Crystal & Symmetry & System & Functional & Remark & Result \\
\hline
HfZrO$_{4}$ & #7 & Al$_{Hf}$-Al$_{Zr}$, ordered alloy phase & DFT-r2SCAN & the host may rearrange around Al_Hf–Al_Zr(0) & binding energy (Al$_{Hf}^{×}$ + Al$_{Zr}^{×}$ ⇌ (Al$_{Hf}$–Al$_{Zr}$)$^{×}$, positive means attraction) 0.79 eV \\
C-type Y$_{2}$O$_{3}$ & - & Al$_{Y}$-Si$_{Y}$ & PBE0 & the host may rearrange around Al_Y–Si_Y(+3) & binding energy (Al$_{Y}^{•}$ + Si$_{Y}^{••}$ ⇌ (Al$_{Y}$–Si$_{Y}$)$^{•••}$, positive means attraction) 0.69 eV \\
monoclinic ZrO$_{2}$ & #14 & Cl$_{O}$-Si$_{Zr}$ & PBE0 & - & binding energy (Cl$_{O}^{•}$ + Si$_{Zr}^{×}$ ⇌ (Cl$_{O}$–Si$_{Zr}$)$^{•}$, positive means attraction) 1.51 eV \\
alpha-quartz SiO2 & P3221 & Hf on Si's site next to Sn on Si's site & PBE0 & - & binding energy (Hf$_{Si}^{×}$ + Sn$_{Si}^{×}$ ⇌ (Hf$_{Si}$–Sn$_{Si}$)$^{×}$, positive means attraction) -0.23 eV \\
m-HfO$_{2}$ & - & S$_{O}$-S$_{O}$ & PBE0 & a level of S_O–S_O may be missing & binding energy (S$_{O}^{••}$ + S$_{O}^{••}$ ⇌ (S$_{O}$–S$_{O}$)$^{••••}$, positive means attraction) 0.35 eV; binding energy (S$_{O}^{×}$ + S$_{O}^{••}$ ⇌ (S$_{O}$–S$_{O}$)$^{••}$, positive means attraction) 1.38 eV; binding energy (S$_{O}^{×}$ + S$_{O}^{×}$ ⇌ (S$_{O}$–S$_{O}$)$^{×}$, positive means attraction) 0.50 eV; binding energy (S$_{O}$′ + S$_{O}^{×}$ ⇌ (S$_{O}$–S$_{O}$)′, positive means attraction) 0.58 eV \\
MgO & - & v$_{Mg}$-v$_{Mg}$ & DFT-r2SCAN & v_Mg–v_Mg(0) can rearrange into a lower defect; the host may rearrange around v_Mg–v_Mg(0) & binding energy (v$_{Mg}^{×}$ + v$_{Mg}^{×}$ ⇌ (v$_{Mg}$–v$_{Mg}$)$^{×}$, positive means attraction) 0.22 eV \\
GaN & - & As$_{N}$-B$_{Ga}$ & DFT-HSE06 & As_N–B_Ga(+4) may not be converged & binding energy (As$_{N}^{•}$ + B$_{Ga}^{•}$ + 2 h⁺ ⇌ (As$_{N}$–B$_{Ga}$)$^{••••}$, positive means attraction) 2.08 eV \\
HfSiO4 & I41/amd & La on Hf's site next to Y on Hf's site & PBE0 & a lower state of La_Hf–Y_Hf(+1) may be missing & binding energy (La$_{Hf}^{•}$ + Y$_{Hf}^{×}$ ⇌ (La$_{Hf}$–Y$_{Hf}$)$^{•}$, positive means attraction) 0.12 eV \\
4H-SiC & - & O$_{C}$-Ti$_{Si}$ & DFT-r2SCAN & - & binding energy (O$_{C}^{••}$ + Ti$_{Si}^{×}$ ⇌ (O$_{C}$–Ti$_{Si}$)$^{••}$, positive means attraction) 0.89 eV; binding energy (O$_{C}^{•}$ + Ti$_{Si}^{×}$ ⇌ (O$_{C}$–Ti$_{Si}$)$^{•}$, positive means attraction) 1.21 eV; binding energy (O$_{C}^{×}$ + Ti$_{Si}^{×}$ ⇌ (O$_{C}$–Ti$_{Si}$)$^{×}$, positive means attraction) 1.49 eV; binding energy (O$_{C}^{×}$ + Ti$_{Si}$′ ⇌ (O$_{C}$–Ti$_{Si}$)′, positive means attraction) 1.91 eV \\
BN & F-43m & Mg on B's site next to a vacancy of B & PBE0 & Mg_B–v_B(-4) may not be converged; Mg_B–v_B can rearrange into a lower defect; v_B(-3) may not be converged & binding energy (Mg$_{B}$′ + v$_{B}$′′′ ⇌ (Mg$_{B}$–v$_{B}$)′′′′, positive means attraction) -1.77 eV \\
α-Al2O3 & R-3c & C on O's site next to Zr on Al's site & DFT-HSE06 & C_O–Zr_Al(-3) has rearranged away from the named sites; the host may rearrange around C_O–Zr_Al(-3) & binding energy (C$_{O}$′′ + Zr$_{Al}$′ ⇌ (C$_{O}$–Zr$_{Al}$)′′′, positive means attraction) 0.09 eV \\
Si & - & S$_{Si}$-N$_{i}$ & DFT-HSE06 & - & binding energy (Fermi level at the valence band maximum, positive means attraction) 0.82 eV; binding energy (Fermi level in the middle of the gap, positive means attraction) 1.86 eV; binding energy (Fermi level at the conduction band minimum, positive means attraction) 1.39 eV; binding energy (neutral pair from neutral constituents, positive means attraction) 1.67 eV \\
beta-Si$_{3}$N$_{4}$ & - & Hf$_{Si}$-v$_{Si}$ & PBE0 & Hf_Si–v_Si(0) can rearrange into a lower defect; the host may rearrange around Hf_Si–v_Si(0); Hf_Si–v_Si can rearrange into a lower defect; v_Si can rearrange into a lower defect & binding energy (Hf$_{Si}^{×}$ + v$_{Si}^{×}$ ⇌ (Hf$_{Si}$–v$_{Si}$)$^{×}$, positive means attraction) 1.82 eV \\
beta-Ga$_{2}$O$_{3}$ & #12 & S$_{O}$-Ti$_{Ga}$ & PBE0 & - & binding energy (S$_{O}^{••}$ + Ti$_{Ga}^{•}$ ⇌ (S$_{O}$–Ti$_{Ga}$)$^{•••}$, positive means attraction) -0.85 eV; binding energy (S$_{O}^{×}$ + Ti$_{Ga}^{•}$ ⇌ (S$_{O}$–Ti$_{Ga}$)$^{•}$, positive means attraction) -0.33 eV; binding energy (S$_{O}^{×}$ + Ti$_{Ga}^{×}$ ⇌ (S$_{O}$–Ti$_{Ga}$)$^{×}$, positive means attraction) -0.18 eV \\
C & Fd-3m & Ge on C's site next to Si on C's site & DFT-HSE06 & - & binding energy (Ge$_{C}^{×}$ + Si$_{C}^{×}$ + h⁺ ⇌ (Ge$_{C}$–Si$_{C}$)$^{•}$, positive means attraction) -2.29 eV; binding energy (Ge$_{C}^{×}$ + Si$_{C}^{×}$ ⇌ (Ge$_{C}$–Si$_{C}$)$^{×}$, positive means attraction) -2.77 eV \\
InGaZnO4 & P2/m & vacancy of Zn next to a vacancy of Zn, an ordered alloy & DFT-r2SCAN & v_Zn–v_Zn can rearrange into a lower defect & binding energy (v$_{Zn}$′′ + v$_{Zn}$′ ⇌ (v$_{Zn}$–v$_{Zn}$)′′′, positive means attraction) -0.44 eV \\
rutile SnO2 & P42/mnm & F on O's site next to a vacancy of O & DFT-r2SCAN & - & binding energy (F$_{O}^{•}$ + v$_{O}^{••}$ ⇌ (F$_{O}$–v$_{O}$)$^{•••}$, positive means attraction) -0.54 eV; binding energy (F$_{O}^{•}$ + v$_{O}^{×}$ ⇌ (F$_{O}$–v$_{O}$)$^{•}$, positive means attraction) 0.31 eV \\
AlN & - & S$_{N}$-Zn$_{Al}$ & DFT-r2SCAN & - & binding energy (S$_{N}^{•}$ + Zn$_{Al}^{×}$ ⇌ (S$_{N}$–Zn$_{Al}$)$^{•}$, positive means attraction) 0.52 eV; binding energy (S$_{N}^{•}$ + Zn$_{Al}$′ ⇌ (S$_{N}$–Zn$_{Al}$)$^{×}$, positive means attraction) 1.06 eV \\